Im-3m K(110) on P63/mmc MgMoN2(10-12) by r²SCAN+rVV10 → minimum distance across the interface d_min 2.57 Å, dipole-induced potential shift at the interface -2.03 eV
monoclinic Ni3Sn4(100)/hexagonal Ru(10-10) stack by r²SCAN+rVV10 → work of separation W_sep 3.76 J m⁻², minimum distance across the interface d_min 2.32 Å, ΔΦ (Ni3Sn4 relative to Ru) -0.533 eV
CuPd(110)/baddeleyite-structured HfO2(−111) by r²SCAN+rVV10 → interlayer distance at the interface 1.56 Å
tetragonal Ba2ZnN2(101)/monoclinic BiSe2(10-1) junction by r²SCAN+rVV10 with HSE06 band edges → valence band discontinuity ΔE_v (positive if higher in Ba2ZnN2) 0.752 eV, conduction band discontinuity ΔE_c (positive if higher in Ba2ZnN2) 0.991 eV
P63/mcm Hf5Al3N(10-10) on Im-3m Mo(110) by r²SCAN+rVV10 → work of separation W_sep 4.75 J m⁻², minimum distance across the interface d_min 2.49 Å, ΔΦ (Hf5Al3N relative to Mo) -0.0640 eV
β-Ga2O3/β-AlIn0.5Ga0.5O3 on β-AlIn0.5Ga0.5O3(−201) by a dielectric-dependent hybrid+SOC → conduction band discontinuity ΔE_c (positive if higher in β-AlIn0.5Ga0.5O3) 0.408 eV, theoretical band gap E_g of β-Ga2O3 4.87 eV, theoretical band gap E_g of β-AlIn0.5Ga0.5O3 5.14 eV
Pt(001)/Li2O(110) by r²SCAN+rVV10 with HSE06 band edges → electron Schottky barrier 3.81 eV
ZrB2 on AlGaSb2(110) by r²SCAN with HSE06 band edges (remark: this method failed a lab check: a barrier's change between two contacts on one III–V crystal; this method failed a lab check: a barrier's change between two nitrides or other such compounds on Si or Ge) → electron Schottky barrier 0.484 eV, hole Schottky barrier 0.364 eV